First-principles data

Task: estimate the optB88-vdW//rev-vdW-DF2 result for HCN on Ru(0001) (remark: the same calculation in rev-vdW-DF2 missed its lab check on binding energies).
Answer: harmonic free energy of adsorption at 10 Pa (200 °C) -0.65 eV, harmonic free energy of adsorption at 10 Pa (300 °C) -0.39 eV and harmonic free energy of adsorption at 10 Pa (400 °C) -0.14 eV